First-principles data

compound	space group	theory	remark	directionally averaged hole effective mass (harmonic mean) [m_e]
strontium zinc oxide	No. 166	vdW-DF2	doubtful	1.183
CaSSeZn	No. 115	r2SCAN	doubtful	1.407
K2CdGeS4	C2	r2SCAN	-	1.053
Sc₂InYN₄ (scandium indium yttrium nitride)	No. 160	optB88-vdW	-	0.420
MgBeZn₂Se₄ (magnesium beryllium zinc selenide)	No. 160	r2SCAN	-	0.411
RbKO (rubidium potassium oxide)	No. 216	LAK	doubtful	3.748
Ga4PAsSb2	Pmm2	r2SCAN	-	0.100
Ag₂GeS₂Se	No. 36	r2SCAN	doubtful	0.829